Simulation summary

1. oxidation of the Ge–Si bond in the SiGe cluster model GeH2(SiH3)-SiH3 by HO2⁻ in water, no further explicit waters, etchant at 1 mol/L, multistep oxidation: ωB97M-V/SMD//B3LYP-D4 (remark: this method missed its lab check; with so few waters the separated reactants lie too high, so the etchant seems too reactive; ωB97M-V's barriers for Ge and SiGe are far above those from measured etch rates) ΔG‡ component at 25 °C from the electronic energy in vacuum 36.6 kJ mol⁻¹, continuum solvation contribution to ΔG‡ at 25 °C -1.3 kJ mol⁻¹, ΔZPE‡ at 25 °C -3.0 kJ mol⁻¹, thermal enthalpy term in the activation free energy at 25 °C -1.1 kJ mol⁻¹, -TΔS term in the Gibbs free energy barrier at 25 °C 4.0 kJ mol⁻¹
2. the aqueous cleavage of the Si-O bond of SiF3-OSi(NH2)3 (a cluster model of silicon oxynitride) by water (helped by H3PO4), 3 further explicit waters, etchant at 1 mol/L, associative path: ωB97M-V/SMD//B3LYP-D4 (remark: this method missed its lab check) ΔG‡ component at 25 °C from the electronic energy in vacuum 23.2 kJ mol⁻¹, continuum solvation contribution to ΔG‡ at 25 °C 20.6 kJ mol⁻¹, ΔZPE‡ at 25 °C -10.9 kJ mol⁻¹, thermal enthalpy term in the activation free energy at 25 °C -1.4 kJ mol⁻¹, -TΔS term in the Gibbs free energy barrier at 25 °C 2.2 kJ mol⁻¹
3. the aqueous cleavage of the Si-N bond of SiF2-NH in the ring SiF2NH(SiH2NH)2 (a cluster model of silicon nitride) by OH⁻, 3 further explicit waters, etchant at 1 mol/L, associative path: ωB97M-V/SMD//B3LYP-D4 (remark: this method missed its lab check; ωB97M-V's Si-N barriers are far below those from measured etch rates) ΔG‡ component at 25 °C from the electronic energy in vacuum -78.7 kJ mol⁻¹, continuum solvation contribution to ΔG‡ at 25 °C 62.4 kJ mol⁻¹, ΔZPE‡ at 25 °C 10.6 kJ mol⁻¹, thermal enthalpy term in the activation free energy at 25 °C -2.8 kJ mol⁻¹, -TΔS term in the Gibbs free energy barrier at 25 °C 62.1 kJ mol⁻¹
4. aqueous cleavage of the Si-Si bond of Si(OSiH3)(SiH3)2-SiH3 (a cluster model of silicon under its native oxide) by F⁻, 3 further explicit waters, etchant at 1 mol/L, associative path: ωB97M-V/SMD//B3LYP-D4 (remark: this method missed its lab check) ΔG‡ component at 25 °C from the electronic energy in vacuum -36.1 kJ mol⁻¹, continuum solvation contribution to ΔG‡ at 25 °C 72.8 kJ mol⁻¹, ΔZPE‡ at 25 °C -9.2 kJ mol⁻¹, thermal enthalpy term in the activation free energy at 25 °C -2.3 kJ mol⁻¹, -TΔS term in the Gibbs free energy barrier at 25 °C 62.6 kJ mol⁻¹
5. the aqueous cleavage of the P-O bond of PO(OH)2-OPO(OH)2 (a cluster model of phosphosilicate glass) by OH⁻, 3 further explicit waters, etchant at 1 mol/L, dissociative path: ωB97M-V/SMD//B3LYP-D4 (remark: this method missed its lab check) ΔG‡ component at 25 °C from the electronic energy in vacuum 80.9 kJ mol⁻¹, continuum solvation contribution to ΔG‡ at 25 °C 43.9 kJ mol⁻¹, ΔZPE‡ at 25 °C -5.6 kJ mol⁻¹, thermal enthalpy term in the activation free energy at 25 °C 5.4 kJ mol⁻¹, -TΔS term in the Gibbs free energy barrier at 25 °C -13.8 kJ mol⁻¹
6. Si–C bond-breaking reaction of Si(OH)3-CH2SiH3 (a cluster modeling SiC or SiCO) with F⁻ in water, 1 further explicit water, etchant at 1 mol/L, associative path: ωB97M-V/SMD//B3LYP-D4 (remark: this method missed its lab check; B3LYP-D4 and ωB97M-V disagree, so the saddle may be misplaced; with so few waters the separated reactants lie too high, so the etchant seems too reactive) ΔG‡ component at 25 °C from the electronic energy in vacuum 52.9 kJ mol⁻¹, continuum solvation contribution to ΔG‡ at 25 °C 59.0 kJ mol⁻¹, ΔZPE‡ at 25 °C -7.8 kJ mol⁻¹, thermal enthalpy term in the activation free energy at 25 °C 1.0 kJ mol⁻¹, -TΔS term in the Gibbs free energy barrier at 25 °C -1.6 kJ mol⁻¹
7. HCl attack on a VO(OH)2-OVO(OH)2 cluster representing V2O5 with V–O bond rupture in aqueous medium, 3 further explicit waters, etchant at 1 mol/L, its parts already together, a path on which the metal first binds the new group: ωB97M-V/SMD//B3LYP-D4 (remark: this method missed its lab check; the metal has fewer neighbors than in many solids, so may react far more easily than its film; the metal may hold too few waters; ωB97M-V's barriers on metals are below measured ones; forms with a further bridge, which can be much lower, were left out) ΔG‡ component at 25 °C from the electronic energy in vacuum -68.0 kJ mol⁻¹, continuum solvation contribution to ΔG‡ at 25 °C 76.8 kJ mol⁻¹, ΔZPE‡ at 25 °C -4.6 kJ mol⁻¹, thermal enthalpy term in the activation free energy at 25 °C 4.0 kJ mol⁻¹, -TΔS term in the Gibbs free energy barrier at 25 °C 46.4 kJ mol⁻¹
8. HF attack on a Si(OSiH3)3-OH cluster representing SiO2 with Si–O bond rupture in aqueous medium, 3 further explicit waters, etchant at 1 mol/L, associative path: ωB97M-V/SMD//B3LYP-D4 (remark: this method missed its lab check) ΔG‡ component at 25 °C from the electronic energy in vacuum -0.4 kJ mol⁻¹, continuum solvation contribution to ΔG‡ at 25 °C -9.6 kJ mol⁻¹, ΔZPE‡ at 25 °C 9.8 kJ mol⁻¹, thermal enthalpy term in the activation free energy at 25 °C -3.9 kJ mol⁻¹, -TΔS term in the Gibbs free energy barrier at 25 °C 63.3 kJ mol⁻¹
9. Si–C bond scission by water in the low-k SiOCH cluster model Si(OSiH3)(OH)2–CH3 under aqueous conditions, 3 further explicit waters, in pure water, associative path: ωB97M-V/SMD//B3LYP-D4 (remark: this method missed its lab check; a lower path may exist) ΔG‡ component at 25 °C from the electronic energy in vacuum 153.8 kJ mol⁻¹, continuum solvation contribution to ΔG‡ at 25 °C -5.0 kJ mol⁻¹, ΔZPE‡ at 25 °C 1.0 kJ mol⁻¹, thermal enthalpy term in the activation free energy at 25 °C -4.4 kJ mol⁻¹, -TΔS term in the Gibbs free energy barrier at 25 °C 53.9 kJ mol⁻¹
10. HF-mediated water attack that cleaves the Si–O bond of Si(CH3)3-OSiH3 (a molecular model of a low-κ organosilicate) in aqueous solution, 3 further explicit waters, etchant at 1 mol/L, direct path with no adduct: ωB97M-V/SMD//B3LYP-D4 (remark: this method missed its lab check) ΔG‡ component at 25 °C from the electronic energy in vacuum 102.9 kJ mol⁻¹, continuum solvation contribution to ΔG‡ at 25 °C -56.0 kJ mol⁻¹, ΔZPE‡ at 25 °C 6.9 kJ mol⁻¹, thermal enthalpy term in the activation free energy at 25 °C -0.6 kJ mol⁻¹, -TΔS term in the Gibbs free energy barrier at 25 °C 54.9 kJ mol⁻¹
11. the aqueous cleavage of the Si-O bond of Si(OSi(OH)3)2F-OSi(OH)3 (a cluster model of SiO2) by F⁻, 3 further explicit waters, etchant at 1 mol/L, associative path: ωB97M-V/SMD//B3LYP-D4 (remark: this method missed its lab check) ΔG‡ component at 25 °C from the electronic energy in vacuum 87.7 kJ mol⁻¹, continuum solvation contribution to ΔG‡ at 25 °C -20.3 kJ mol⁻¹, ΔZPE‡ at 25 °C -0.7 kJ mol⁻¹, thermal enthalpy term in the activation free energy at 25 °C -0.2 kJ mol⁻¹, -TΔS term in the Gibbs free energy barrier at 25 °C 1.6 kJ mol⁻¹
12. wet-chemical Si-Ge bond oxidation in SiGe (Si(GeH3)(OH)2-GeH3 cluster) by aqueous H2O2 containing HF, 3 further explicit waters, etchant at 1 mol/L, its parts already together, multistep oxidation: ωB97M-V/SMD//B3LYP-D4 (remark: this method missed its lab check; ωB97M-V's barriers for Ge and SiGe are far above those from measured etch rates) ΔG‡ component at 25 °C from the electronic energy in vacuum 44.2 kJ mol⁻¹, continuum solvation contribution to ΔG‡ at 25 °C -3.8 kJ mol⁻¹, ΔZPE‡ at 25 °C -1.4 kJ mol⁻¹, thermal enthalpy term in the activation free energy at 25 °C 0.9 kJ mol⁻¹, -TΔS term in the Gibbs free energy barrier at 25 °C 52.2 kJ mol⁻¹
13. reaction in which Br2 in water oxidizes the germanium–tellurium bond of the GeTe model cluster GeH2(OH)-TeGeH3, 3 further explicit waters, etchant at 1 mol/L, multistep oxidation: ωB97M-V/SMD//B3LYP-D4 (remark: this method missed its lab check; rough, as its top isn't a saddle) ΔG‡ component at 25 °C from the electronic energy in vacuum -46.6 kJ mol⁻¹, continuum solvation contribution to ΔG‡ at 25 °C 24.3 kJ mol⁻¹, ΔZPE‡ at 25 °C 6.9 kJ mol⁻¹, thermal enthalpy term in the activation free energy at 25 °C -0.5 kJ mol⁻¹, -TΔS term in the Gibbs free energy barrier at 25 °C 58.5 kJ mol⁻¹
14. aqueous cleavage of the Si-O bond of Si(OH)-O at a bridgehead of the cage Si(OSiH2O)3SiH (a cluster model of SiO2) by H3PO4, 3 further explicit waters, etchant at 1 mol/L, associative path: ωB97M-V/SMD//B3LYP-D4 (remark: this method missed its lab check) ΔG‡ component at 25 °C from the electronic energy in vacuum -13.0 kJ mol⁻¹, continuum solvation contribution to ΔG‡ at 25 °C 11.4 kJ mol⁻¹, ΔZPE‡ at 25 °C 5.8 kJ mol⁻¹, thermal enthalpy term in the activation free energy at 25 °C -5.3 kJ mol⁻¹, -TΔS term in the Gibbs free energy barrier at 25 °C 73.7 kJ mol⁻¹
15. Si–C bond scission in SiF3-CH3, a molecular model of low-k organosilicate glass, via acidic hydrolysis with H3O⁺ in water, 1 further explicit water, etchant at 1 mol/L, associative path: ωB97M-V/SMD//B3LYP-D4 (remark: this method missed its lab check; with so few waters the separated reactants lie too high, so the etchant seems too reactive) ΔG‡ component at 25 °C from the electronic energy in vacuum 129.8 kJ mol⁻¹, continuum solvation contribution to ΔG‡ at 25 °C 23.7 kJ mol⁻¹, ΔZPE‡ at 25 °C 4.2 kJ mol⁻¹, thermal enthalpy term in the activation free energy at 25 °C -0.9 kJ mol⁻¹, -TΔS term in the Gibbs free energy barrier at 25 °C 45.9 kJ mol⁻¹
16. aqueous cleavage of the Si-H bond of SiH(SiH3)2-H (a cluster model of silicon) by two HF, 3 further explicit waters, etchant at 1 mol/L, its parts already together, associative path: ωB97M-V/SMD//B3LYP-D4 (remark: this method missed its lab check) ΔG‡ component at 25 °C from the electronic energy in vacuum 93.0 kJ mol⁻¹, continuum solvation contribution to ΔG‡ at 25 °C -52.3 kJ mol⁻¹, ΔZPE‡ at 25 °C -0.6 kJ mol⁻¹, thermal enthalpy term in the activation free energy at 25 °C -0.6 kJ mol⁻¹, -TΔS term in the Gibbs free energy barrier at 25 °C 53.1 kJ mol⁻¹
17. the aqueous cleavage of the Si-Br bond of Si(SiH3)3-Br (a cluster model of silicon after a halogen's etch) by F⁻, 3 further explicit waters, etchant at 1 mol/L, associative path: ωB97M-V/SMD//B3LYP-D4 (remark: this method missed its lab check; rough, as its top isn't a saddle) ΔG‡ component at 25 °C from the electronic energy in vacuum -53.5 kJ mol⁻¹, continuum solvation contribution to ΔG‡ at 25 °C 31.0 kJ mol⁻¹, ΔZPE‡ at 25 °C 13.4 kJ mol⁻¹, thermal enthalpy term in the activation free energy at 25 °C -2.1 kJ mol⁻¹, -TΔS term in the Gibbs free energy barrier at 25 °C 60.7 kJ mol⁻¹
18. wet-etch step in which aqueous F⁻ breaks the Ti-N bond of Ti(OH)3-NHTi(OH)3 (a surface cluster model of surface-oxidized titanium nitride), 3 further explicit waters, etchant at 1 mol/L, a path on which the metal first binds the new group: ωB97M-V/SMD//B3LYP-D4 (remark: this method missed its lab check; the metal has fewer neighbors than in many solids, so may react far more easily than its film; the metal may hold too few waters; ωB97M-V's barriers on metals are below measured ones; forms with a further bridge, which can be much lower, were left out) ΔG‡ component at 25 °C from the electronic energy in vacuum -6.5 kJ mol⁻¹, continuum solvation contribution to ΔG‡ at 25 °C 33.3 kJ mol⁻¹, ΔZPE‡ at 25 °C -8.5 kJ mol⁻¹, thermal enthalpy term in the activation free energy at 25 °C -1.3 kJ mol⁻¹, -TΔS term in the Gibbs free energy barrier at 25 °C 2.7 kJ mol⁻¹
19. aqueous-phase oxidation by the HO2⁻ anion of the Ge–H bond in SiGe modeled as a Ge(GeH3)2(SiH3)–H cluster, 3 further explicit waters, etchant at 1 mol/L, one-step oxidation: ωB97M-V/SMD//B3LYP-D4 (remark: this method missed its lab check; B3LYP-D4 and ωB97M-V disagree, so the saddle may be misplaced; probably too high, as this functional overestimates saddles with a long O-O bond; ωB97M-V's barriers for Ge and SiGe are far above those from measured etch rates) ΔG‡ component at 25 °C from the electronic energy in vacuum 43.4 kJ mol⁻¹, continuum solvation contribution to ΔG‡ at 25 °C 39.6 kJ mol⁻¹, ΔZPE‡ at 25 °C -5.3 kJ mol⁻¹, thermal enthalpy term in the activation free energy at 25 °C 3.8 kJ mol⁻¹, -TΔS term in the Gibbs free energy barrier at 25 °C 44.7 kJ mol⁻¹
20. the aqueous cleavage of the In-Sb bond of In(OH)2(H2O)-SbH2 (a cluster model of InSb) by HCl, 3 further explicit waters, etchant at 1 mol/L, its parts already together, a path on which the metal first binds the new group: ωB97M-V/SMD//B3LYP-D4 (remark: this method missed its lab check; the metal has fewer neighbors than in many solids, so may react far more easily than its film; the metal may hold too few waters; ωB97M-V's barriers on metals are below measured ones) ΔG‡ component at 25 °C from the electronic energy in vacuum 181.0 kJ mol⁻¹, continuum solvation contribution to ΔG‡ at 25 °C -41.4 kJ mol⁻¹, ΔZPE‡ at 25 °C -13.4 kJ mol⁻¹, thermal enthalpy term in the activation free energy at 25 °C -3.4 kJ mol⁻¹, -TΔS term in the Gibbs free energy barrier at 25 °C 10.6 kJ mol⁻¹
21. attack of water that breaks the Ge–Ge bond of the SiGe cluster model Ge(GeH3)(SiH3)(OH)-GeH3 in the aqueous phase, 3 further explicit waters, in pure water, direct path with no adduct: ωB97M-V/SMD//B3LYP-D4 (remark: this method missed its lab check; ωB97M-V's barriers for Ge and SiGe are far above those from measured etch rates) ΔG‡ component at 25 °C from the electronic energy in vacuum 128.7 kJ mol⁻¹, continuum solvation contribution to ΔG‡ at 25 °C -28.2 kJ mol⁻¹, ΔZPE‡ at 25 °C -0.9 kJ mol⁻¹, thermal enthalpy term in the activation free energy at 25 °C -0.7 kJ mol⁻¹, -TΔS term in the Gibbs free energy barrier at 25 °C 46.0 kJ mol⁻¹
22. Si-O bond-breaking step in wet etching of Hf silicate by aqueous HF plus H3O⁺ (cluster model Si(OH)3-OHf(OH)3), 3 further explicit waters, etchant at 1 mol/L, its parts already together, associative path: ωB97M-V/SMD//B3LYP-D4 (remark: this method missed its lab check; the metal has fewer neighbors than in many solids, so may react far more easily than its film; the metal may hold too few waters; forms with a further bridge, which can be much lower, were left out) ΔG‡ component at 25 °C from the electronic energy in vacuum -0.6 kJ mol⁻¹, continuum solvation contribution to ΔG‡ at 25 °C 56.7 kJ mol⁻¹, ΔZPE‡ at 25 °C -2.1 kJ mol⁻¹, thermal enthalpy term in the activation free energy at 25 °C -3.9 kJ mol⁻¹, -TΔS term in the Gibbs free energy barrier at 25 °C 9.2 kJ mol⁻¹
23. splitting of Si(OSiH3)2(CH3)–OSiH3 (a cluster mimicking low-k organosilica) at the Si–O bond by H3PO4 under aqueous conditions, 3 further explicit waters, etchant at 1 mol/L, associative path: ωB97M-V/SMD//B3LYP-D4 (remark: this method missed its lab check) ΔG‡ component at 25 °C from the electronic energy in vacuum -29.6 kJ mol⁻¹, continuum solvation contribution to ΔG‡ at 25 °C 47.7 kJ mol⁻¹, ΔZPE‡ at 25 °C 4.6 kJ mol⁻¹, thermal enthalpy term in the activation free energy at 25 °C -4.4 kJ mol⁻¹, -TΔS term in the Gibbs free energy barrier at 25 °C 69.8 kJ mol⁻¹
24. attack of HF(aq) that breaks the Si–N bond of Si(NHSiH3)(NH2)2-NHSiH3 (a cluster representing silicon nitride), 3 further explicit waters, etchant at 1 mol/L, associative path: ωB97M-V/SMD//B3LYP-D4 (remark: this method missed its lab check; probably overstates the barrier, as another protonated group would leave first; ωB97M-V's Si-N barriers are far below those from measured etch rates) ΔG‡ component at 25 °C from the electronic energy in vacuum 103.4 kJ mol⁻¹, continuum solvation contribution to ΔG‡ at 25 °C -31.7 kJ mol⁻¹, ΔZPE‡ at 25 °C -8.6 kJ mol⁻¹, thermal enthalpy term in the activation free energy at 25 °C -3.7 kJ mol⁻¹, -TΔS term in the Gibbs free energy barrier at 25 °C 7.5 kJ mol⁻¹
25. HF2⁻ attack on the phosphosilicate glass (PSG) model cluster SiF3-OPO(OH)2 in water with rupture of the Si–O bond, 3 further explicit waters, etchant at 1 mol/L, associative path: ωB97M-V/SMD//B3LYP-D4 (remark: this method missed its lab check) ΔG‡ component at 25 °C from the electronic energy in vacuum 112.2 kJ mol⁻¹, continuum solvation contribution to ΔG‡ at 25 °C -81.1 kJ mol⁻¹, ΔZPE‡ at 25 °C 1.3 kJ mol⁻¹, thermal enthalpy term in the activation free energy at 25 °C 1.3 kJ mol⁻¹, -TΔS term in the Gibbs free energy barrier at 25 °C -3.0 kJ mol⁻¹